DFT results

According to LDA on r²SCAN+rVV10 geometries, an unsupported slab model of β-Ga₂O₃(100) built from 6 cation layers of the C2/m crystal (hkl referred to a 12.2×3.0×5.8 Å cell, p(2×1) surface cell, clean surfaces, 2 Mg substituting Ga and 1 O vacancy per 35 Å², dopants in the topmost cation layer) (remark: the same calculation in r2SCAN+rVV10 missed its lab check) has a ΔE_seg from the slab center, negative if favorable of -0.350 eV per Mg.
According to r²SCAN+rVV10, a freestanding HfO₂ membrane with (100) faces and 6 cation layers, derived from the polar oIII polymorph (Pca2_1) (polar axis along c, 1×2 supercell, clean surfaces, 1 Mg substituting for Hf in the second cation layer, 1 O vacancy, both per 51 Å² supercell) (remark: this method missed its lab check; the doped film is only metastable with the dopants in the middle; includes a rearrangement of a face with the dopants in the middle) has a ΔE_seg from the slab center, negative if favorable of -0.629 eV per Mg.